At the PBEsol on r²SCAN+rVV10 geometries level, a free-standing (101) film of 6 cation layers cut from tetragonal (P42/nmc) Hf0.5Zr0.5O2 (indexed on a 3.6 × 3.6 × 5.2 Å cell, Hf and Zr in alternate planes, bare, doped with 2 N for O and 1 O vacancy per 45 Å² cell, dopants in the middle layers) (remark: not checked against measurements; the doped film is only metastable) shows a nitrogen incorporation energy with uptake of NH3 and release of H2O of 2.649 eV per N and an absolute change in vacuum-level offset upon doping of 0.46 eV.

According to r²SCAN+rVV10, an unsupported 6-cation-layer (100) slab cleaved from ferroelectric o-HfO2 (Pca21) (polar axis c, 1×2 cell, bare, doped with 2 N for O and 1 O vacancy per 51 Å² cell, dopants in the middle layers) (remark: not checked against measurements; the doped film is only metastable) has a nitrogen incorporation energy with uptake of NH3 and release of H2O of 3.488 eV per N and an absolute change in vacuum-level offset upon doping of 0.16 eV.